First-principles data

Task: estimate the PBE result for CFe<sub>11</sub>TiY [Imm2].
Answer: largest on-site spin moment 2.560 μ_B